{"formula": "V4AlC2", "sg": "Cmcm", "case": "B substituting for C, sublattice concentration 1/12", "xc": "HSE", "density of states within about 0.4 eV of the Fermi level [states/eV per atom]": 0.379}